Computed values

optB86b-vdW run on hexagonal TaWO4 in No. 187, biaxial ε∥ = +0.75%, (0001) plane finished: density of states within about 0.2 eV of the Fermi level = 0.497 states/eV per atom